First-principles data

Within HSE06 hybrid DFT, monoclinic Sr3ZrTi2O9 (C2/m) is found to have a calculated band gap of 3.56 eV.